First-principles data

S2 Se4 Sn3 (Cm, #8), +0.5% (001) biaxial strain / r2SCAN+D3(BJ) / lattice constant a: 13.99 Å / lattice constant b: 3.791 Å / lattice constant c: 8.942 Å / density: 5.349 g/cm³ / mean distance to the nearest neighbour: 2.640 Å / shortest distance from S to its first shell of neighbours: 2.579 Å
scandium indium aluminum nitride (Sc2InAl2N5) (C2/m, #12), -1% (001) biaxial strain / r2SCAN / lattice constant a: 10.05 Å / lattice constant b: 3.076 Å / lattice constant c: 7.629 Å / density: 5.293 g/cm³ / mean distance to the nearest neighbour: 2.103 Å / shortest distance from N to its first shell of neighbours: 2.049 Å
Mg-Ti-Al compound Mg5TiAl2 (C222, #21) / r2SCAN / lattice constant a: 6.094 Å / lattice constant b: 8.503 Å / lattice constant c: 6.107 Å / density: 2.344 g/cm³ / mean distance to the nearest neighbour: 2.965 Å
hafnium titanium silicide (HfTiSi) (P-62m, #189) / r2SCAN / lattice constant a: 6.978 Å / lattice constant c: 3.652 Å / density: 8.231 g/cm³ / mean distance to the nearest neighbour: 2.646 Å / shortest distance from Ti to another atom: 2.521 Å